First-principles data

reaction Ir(acac)(CO)2* → Ir(CH3C(O)CC(CH3)O)(CO)2* + H* on Ir(111) precovered with 7.4 Si per nm², 1.61 nm² cell, acac: acetylacetonate; harmonic transition-state theory on RPBE//rev-vdW-DF2 (remark: may be too fast, as any rise to the separated fragments isn't counted); log10 of the forward rate constant in s⁻¹ (200 °C): 0.9; log10 of the forward rate constant in s⁻¹ (300 °C): 3.2; log10 of the forward rate constant in s⁻¹ (400 °C): 4.9; log10 of the reaction probability per collision from the gas (300 °C): -11.8
gaseous RhHCl2⁻, anion of: dichlorohydridorhodium; ωB97M-V//ωB97X-D3(BJ); ground-state spin multiplicity: 2
amorphous In-Ga-Zn-O (In:Ga:Zn = 1:1:2), O atom (bonded to 2 In and 1 Zn; 3.10 Å from the defect) at an O vacancy holding one H (charge -1; as H on metal; the missing O was bonded to 1 Ga and 2 Zn; nearest metals Zn at 1.6 Å, Zn at 1.9 Å, Ga at 2.0 Å, Zn at 2.9 Å and Ga at 3.3 Å); r2SCAN (remark: such values missed their lab check; a learned potential made the glass; it may ionize in a larger cell; metals trap two of the electrons, and in HSE06 such forms are almost never as stable as charge +1); quadrupole coupling C_Q of ¹⁷O: 3.22 MHz; field-gradient asymmetry η: 0.50
interstitial H in amorphous In-Zn oxide (In:Zn = 1:5); HSE06 (remark: a learned potential made the glass; not checked against measurements; leaves out levels buried in the valence band; some of its traps are shallow in r2SCAN, and may ionise in a larger cell); standard deviation over sites of the filled Kohn-Sham defect level (charge -1, as a hydroxyl beside two trapped electrons): 0.37 eV
N2 adsorbed on Si-terminated TaSi2(10-12); rev-vdW-DF2 (remark: this method missed its lab check); adsorption energy (negative if bound): -0.40 eV; formation energy (against NH3(g) and H2(g)): 1.29 eV
fluorinated monoclinic HfO2(-111) surface (18.3 F/nm²), C atom (bonded to 2 O and C) of intact adsorbed acetic acid, adsorbate coverage of 0.76 per nm²; r²SCAN on r²SCAN+rVV10 geometries (remark: the surface is metastable, as it has a lower form; a bond of the surface opens; less sure, as electrons probably drifted into a level that the hole pulls down); Bader charge of C (with the core hole, counting its charge): 0.51 e; adsorbate's gain of Bader electrons with the core hole (which overstates the charge transfer): 0.15
3C-SiC, Ru on the C site (Ru_C), using elemental reference phases for the atomic chemical potentials; r²SCAN with HSE06 band edges (remark: not converged with the cell's size; not checked against measurements); formation energy with Fermi level in mid gap: 5.07 eV; most stable charge with Fermi level in mid gap: 0.00 e
gaseous Ru(OMe)2, name: dimethoxoruthenium; ωB97M-V without VV10//ωB97X-D3(BJ); dipole moment: 1.43 D
clean Ru(0001) vs. amorphous Ta2O5 with 4.7 OH/nm², initial uptake of bis(ethylcyclopentadienyl)ruthenium after the inhibitor butylphosphonic acid (100 Pa; a layer with a one-molecule gap in each cell wherever it stays), partial pressure of the precursor: 10 Pa; transition-state theory on optB88-vdW//r²SCAN+rVV10 (no better than guessing on published processes) (remark: r2SCAN+rVV10 missed its lab check on sticking probabilities; first steps on ideal surfaces, not a film's selectivity; one patch of a glass that a learned potential made; the slab has a lower form; this approach missed its lab check on selectivity; uptake on Ru(0001) is rough; uptake on Ta2O5 is rough); log10 of the uptake rate on Ru(0001) over that on Ta2O5 (150 °C): 0.5; log10 of the uptake rate on Ru(0001) over that on Ta2O5 (250 °C): -0.6
α-Al2O3 [R-3c, no. 167], Ta at an interstitial site (Ta_i); DD-RSH-CAM (remark: a lower state may be missing; spin-orbit coupling matters here, and is left out; less sure for a partly filled d or f shell; the host's gap may be too wide; this method missed its lab check); transition level above valence band (+3/+1): 6.59 eV; transition level below conduction band (+3/+1): 3.39 eV; transition level above valence band (+1/-2): 8.44 eV; transition level below conduction band (+1/-2): 1.54 eV; transition level above valence band (-2/-3): 8.93 eV; transition level below conduction band (-2/-3): 1.05 eV
otherwise H-covered Si(001)-2×1 under −1.5% in-plane strain, reaction Cl* + H* → HCl(g) (recombinative desorption) at the two atoms of one dimer (Si-Cl and Si-H), lateral cell area of 2.29 nm²; r²SCAN+rVV10 (remark: the saddle may be that of another motion); zero-point correction to the activation barrier: -0.05 eV
the fifth transition state in the aqueous cleavage of the Si-N bond of Si(NH2)F2-NH2 (a cluster model of silicon nitride) by water (helped by H3PO4), 3 further explicit waters, etchant at 1 mol/L, associative path; at this point: Si-O breaks; ωB97M-V/SMD//B3LYP-D4; Si-N Wiberg bond order (bond to the leaving group): 0.51; intrinsic atomic orbital charge on the central Si: 1.94 e; intrinsic atomic orbital charge on the leaving N: -0.77 e
Ge [Fd-3m, no. 227], primary knock-on germanium atom, one simulation of a primary knock-on atom with 4 bonds to germanium, 0 K cell of 144 atoms, launched with 32.6 eV roughly 3° off [110] and 37° from head-on toward a bonded neighbor, launch line passing 0.2 Å from the germanium atom 4.0 Å ahead; r²SCAN molecular dynamics; distance of the struck atom from its site (at 666.6 fs): 7.45 Å; distance of the struck atom from its site (at 1000.85 fs): 7.24 Å; distance of the struck atom from its site (at 1495.85 fs): 7.38 Å
pyridine adsorbed on α-cristobalite SiO2(101) with 2.4 OSiMe3 and 2.4 OH per nm², associative (non-dissociative) adsorption at 0.61 nm⁻²; CCSD(T)-corrected RPA+rSE//r²SCAN+rVV10 (remark: not checked against measurements; one of several forms of this termination); adsorption energy (negative if bound): -0.73 eV
amorphous SiO2 with one OH group to six Si (modelled as Si36O75H6), one Ne atom, at one cell's lowest site, centred 3.27 Å from the nearest atom of the undisturbed glass, closest contact Ne to O 3.27 Å; rev-vdW-DF2 on r²SCAN+rVV10 geometries (remark: not checked against measurements; the glass is a bond-switching model); solution energy (from the free gas, negative if bound): -0.12 eV
the gas-phase dissociation Sn(iPr)(NMe2) → Sn(iPr) + NMe2; PBE0-D3(BJ)//ωB97X-D3(BJ) (remark: not checked against measurements); bond dissociation energy at 0 K: 2.61 eV
Ta3B2 [P4/mbm], r2SCAN structure; r²SCAN+SOC + Boltzmann transport with a constant mean free path (remark: the same calculation in r2SCAN missed its lab check); ordinary weak-field Hall coefficient at 295 K (negative if electron-like) (field along a): 2.82 ×10⁻¹⁰ m³/C; ordinary weak-field Hall coefficient at 295 K (negative if electron-like) (field along c): 1.64 ×10⁻¹⁰ m³/C; ordinary weak-field Hall coefficient at 295 K (negative if electron-like) (averaged over directions): 2.43 ×10⁻¹⁰ m³/C
aqueous-phase Y–O bond scission by HF + H3O⁺ in the Y2O3 model cluster Y(OH)2(H2O)-OY(OH)2(H2O), 3 additional explicit water molecules, 1 M preassociated etchant, incoming ligand binds to the metal first; LC-ωPBE-D3(BJ)/SMD//B3LYP-D4 (remark: this method missed its lab check; the change with temperature is unreliable; rough, as its top isn't a saddle; the metal has fewer neighbors than in many solids, so may react far more easily than its film; the metal may hold too few waters; ωB97M-V's barriers on metals are below measured ones; forms with a further bridge, which can be much lower, were left out); log10 of the Eyring rate per bond in s⁻¹ (80 °C, 1 mol/L of preassociated etchant): 7.5
[Pb(H3SiO4)(H2O)3]+ in aqueous media, distorted seesaw, singlet, ligand bound by 1 O, protonated at O ×3; ligand, in any protonation state: silicate; B3LYP-D4/C-PCM with no outer waters; bond length from Pb to the ligand's O: 2.258 Å; shortest bond length from Pb to water: 2.527 Å; longest bond length from Pb to water: 2.621 Å
an isolated pair of neutral Rh and Te atoms, lowest electronic state found, classical scattering by the repulsive part of the potential, by centre-of-mass energy; scalar-relativistic PBE0 (remark: not checked against measurements); momentum-transfer cross section (at 100 eV): 5.32 Å²; momentum-transfer cross section (at 300 eV): 3.50 Å²; momentum-transfer cross section (at 1000 eV): 1.96 Å²; momentum-transfer cross section (at 3000 eV): 1.07 Å²
zinc-blende ZnS [F-43m, no. 216], sulfur divacancy (V_S–V_S), lowest formation energy configuration for each q; HSE06 (remark: it may have changed its form; not checked against measurements); change in formation energy at a hydrostatic volume change of -1.5% (charge -2, Fermi level at the valence band top): -317 meV; change in formation energy at +2% biaxial strain in the (001) plane in the most favourable orientation (charge -2, Fermi level at the valence band top): -47 meV
InGaZnO4 [P2/m, no. 10], Se on the O site (Se_O), ordered cation arrangement, at the O site with 1 Ga and 3 In nearest neighbours, mean distance 2.15 Å, net magnetization 0 μB in charge state +6 and 1 μB in charge state +5, metastable structure in charge state +6; HSE06 (remark: it has rearranged away from the named sites; the same atoms are lower as another defect; a lower electronic state was found; one charge is never the lowest (negative U); an unsure charge correction; one vibration describes it poorly; from an extrapolated curve; such barriers missed their lab check, and real ones can be far lower); classical capture barrier from the configuration-coordinate curves (electron capture at charge +6): 0.02 eV; Marcus capture barrier (electron capture at charge +6): 0.02 eV; Marcus capture barrier (hole capture at charge +5): 0.21 eV
single H atom adsorbed on free-standing puckered GeSe monolayer; rev-vdW-DF2 (remark: a carrier spreads over the cell; its spin or shape changed in this method; not checked against measurements); formation energy when neutral (from H2 gas): 0.99 eV
Cu [Fm-3m, no. 225], under (111)[-1-12] shear, all other stress components relaxed; r2SCAN; strain energy (at 1.4% shear strain): 0.3 meV/atom; strain energy (at 3.5% shear strain): 1.8 meV/atom; strain energy (at 7% shear strain): 7.6 meV/atom; strain energy (at 10.5% shear strain): 18.2 meV/atom
gaseous ScCl3(C2H4)⁻, doublet, anion of: trichloro(ethylene)scandium; ωB97X-D3(BJ); shortest Sc-Cl distance (center to ligand): 2.385 Å; longest Sc-Cl distance (center to ligand): 2.397 Å; shortest Sc-C distance (center to ligand): 2.330 Å; longest Sc-C distance (center to ligand): 2.375 Å; smallest C2H4-Sc-Cl angle: 105 degrees; largest C2H4-Sc-Cl angle: 112 degrees
amorphous In-Ga-Zn oxide (In:Ga:Zn = 4:2:3), Ga atom (bonded to 4 O at 1.79 to 1.89 Å), defect-free, quenched sample 6; r²SCAN with semicore states (remark: such values missed their lab check; a learned potential made the glass); quadrupole coupling C_Q of ⁷¹Ga: 17.3 MHz
tetragonal PbTiO3(001) thin film (space group P4mm) with platinum (001) top and bottom electrodes shorted together, 17 cation planes thick, ending in TiO2, fcc Pt strained to fit the film, abrupt single-domain model; TASK on r²SCAN+rVV10 geometries (remark: not checked against measurements); out-of-plane electric field in the film (negative if it opposes the polarization): -1.7 MV/cm
the gas-phase reaction InBr3(NH2Me) → InBr3 + MeNH2; a collision-limit estimate on ωB97M(2)//PBE0-D3(BJ) (remark: not checked against measurements); log10 of an upper bound on the high-pressure rate constant in s⁻¹ (200 °C): 3.5; log10 of an upper bound on the high-pressure rate constant in s⁻¹ (300 °C): 6.0; log10 of an upper bound on the high-pressure rate constant in s⁻¹ (400 °C): 7.8
gaseous Hf(SiMe3)(OMe)3, name: trimethoxo(trimethylsilyl)hafnium; ωB97M-V//ωB97X-D3(BJ); Si 3p share of the orbital emptied by vertical ionization: 43 %; Hf 5d share of the orbital emptied by vertical ionization: 17 %; C 2p share of the orbital emptied by vertical ionization: 11 %; Hf 6s share of the orbital emptied by vertical ionization: 10 %; H 1s share of the orbital emptied by vertical ionization: 8 %; share of the orbital emptied by vertical ionization that lies outside the free atoms' occupied shells: 5 %
model ruthenium native oxide, disordered RuO2 on Ru(0001), OH density 3.8 per nm², reaction [C4H9S]* + Ru(tmm)(CO)3 → [C4H9S]Ru(tmm)(CO)2* + CO (Ru(tmm)(CO)3 = tricarbonyl(trimethylenemethane)ruthenium) at a full inhibitor layer of butanethiol (bound by BuSH + OH* → C4H9S* + H2O; 3.8 per nm²), 1.57 nm² periodic slab, gas held at 10 Pa; transition-state theory on optB88-vdW//r²SCAN+rVV10 (remark: not checked against measurements; its electronic state is in doubt; one patch of a glass that a learned potential made; with estimated vibrations); log10 of the net rate per site in s⁻¹, ignoring competing reactions (150 °C): -14.0; log10 of the net rate per site in s⁻¹, ignoring competing reactions (250 °C): -11.6; log10 of the net rate per site in s⁻¹, ignoring competing reactions (350 °C): -9.9
wurtzite AlN with Mg replacing Al at the 180° domain wall on (10-10), motion of a zigzag IDB* constrained to be planar, biaxial basal strain Δa/a = +2%, one defect (q = -1) in each 93 Å² of wall; r²SCAN+rVV10 (remark: not checked against measurements; uncorrected for its images' field, which can attract the wall); barrier for the wall to step through the defect (easier direction): 2.397 eV; barrier for the wall to step through the defect (harder direction): 2.607 eV; highest overall climb for the wall to pass the defect (easier direction): 2.651 eV; highest overall climb for the wall to pass the defect (harder direction): 2.676 eV
amorphous In-Ga-Zn-O (In:Ga:Zn = 10:1:1), In atom (with a share of the trapped electrons; neighbours O at 2.12, 2.13, 2.15 and 2.35 Å; nearest metal Zn at 3.00 Å; 2.68 Å from the defect) at interstitial H (charge -1; as a hydroxyl; nearest metals In at 2.6 Å, In at 2.7 Å, In at 2.7 Å, In at 2.8 Å and In at 2.9 Å); HSE06 ΔSCF on r²SCAN geometries (remark: not checked against measurements; a learned potential made the glass; it may ionize in a larger cell; metals trap two of the electrons, and in HSE06 such forms are almost never as stable as charge +1; without the cell's charged background, about 0.2 eV higher per unit of positive charge); core-level In 3d binding-energy shift (relative to its element's mean in the defect-free film): -0.07 eV